With ωB97M-V/SMD//B3LYP-D4, we obtain for the rupture of the Si–N linkage of Si(OH)3–NH2 (a molecular model of silicon nitride) on reaction with the F⁻ ion in water (with 3 extra explicit water molecules and 1 M etchant, via an associative route) (remark: this method missed its lab check) an electronic energy of the third intermediate relative to the separated reactants (adduct) of -60.3 kJ/mol, an electronic energy of the fourth transition state relative to the separated reactants (Si-N breaks) of -47.6 kJ/mol and an electronic energy of the product complex relative to the separated reactants of -81.6 kJ/mol. Calculations on HCOO_ads on platinum (111) with optB88-vdW//rev-vdW-DF2 (remark: the same calculation in rev-vdW-DF2 missed its lab check) yield a formation energy (against H2O(g), CH4(g) and H2(g)) of 1.59 eV. Calculations on the reaction Si-O + H2O → Si-OH + H-O of one molecule with one Si-O bond in a-Zn2SiO4 (one typical bond, r(Si–O) = 1.62 Å, CN(attacked Si) = 4 O, CN(leaving O) = 1 Si + 2 Zn, θ at O = 120°, 141° relative to the bond) with rev-vdW-DF2 on r2SCAN+rVV10 geometries (remark: barely checked against measurements; a learned potential made the glass; other bonds change too; probably about 0.2 eV too low, to judge by coupled cluster on molecules; the search is unsure in glasses with a metal; the highest of 2 saddles; the attacked bond doesn't fully break) yield a transition-state energy (relative to the free gas and the empty glass) of 0.95 eV. Calculations on one Ta atom on suspended single-layer 1H-MoSe2 with one O substituting for Se on the upper side with RPBE on r2SCAN+rVV10 geometries (remark: the same calculation in r2SCAN+rVV10 missed its lab check; the atom pulls one of the sheet's from its place) yield an energy relative to the free atom (at the transition state for passing through) of -2.91 eV and an energy relative to an adatom on the pristine sheet (at the transition state for passing through) of -1.20 eV. With r²SCAN, we obtain for an O atom (bonded to 1 In, 2 Ga and 1 Zn; 3.24 Å from the defect) at an O vacancy holding one H (charge -1; as H on metal; the missing O was bonded to 1 In, 1 Ga and 1 Zn; nearest metals In at 1.9 Å, Ga at 2.1 Å, Zn at 2.1 Å, Ga at 2.8 Å and Ga at 3.2 Å) in amorphous InGaZnO4 (remark: such values missed their lab check; a learned potential made the glass; it may ionize in a larger cell; metals trap two of the electrons, and in HSE06 such forms are almost never as stable as charge +1) a quadrupole coupling C_Q of ¹⁷O of -1.46 MHz and a field-gradient asymmetry η of 0.51. With r2SCAN+rVV10, we obtain for layered hexagonal (held flat) GaN with B on 4.17% of the cation sites (stress-free, one quasi-random Ga46B2N48 cell) (remark: not checked against measurements) a lattice constant a of 3.252 Å and a lattice constant c of 4.842 Å. Calculations on a missing In atom (v_In) in CuAu-I ordered InGaAs2 (space group P-4m2, No. 115) (total magnetic moment 1 μB for q = 0 and 2 μB for q = -1) with HSE yield a transition level above valence band (0/-1) of 0.02 eV and a transition level below conduction band (0/-1) of 0.61 eV. With HSE, we obtain for the C-C pair (C_i–C_i) in 4H-silicon carbide (4H polytype, charge +1, spin 1/2, about Cs symmetry, nucleus: C with 4 Si at 1.80 to 1.90 Å, 2.8 Å from the atom with the most spin, mean of 2 alike) an isotropic ¹³C hyperfine coupling a of 18.3 MHz, an axial ¹³C hyperfine coupling b (A∥ = a + 2b) of 7.19 MHz, a net spin on the atom (in its Voronoi cell) of 0.064 electrons, a net s spin on the atom (in its PAW sphere) of 0.004 electrons and a net p spin on the atom (in its PAW sphere) of 0.037 electrons.